Computed values

[r2SCAN+rVV10] RbGeBr3 (No. 33): C44 = 6.0 GPa, C55 = 7.1 GPa, C66 = 9.6 GPa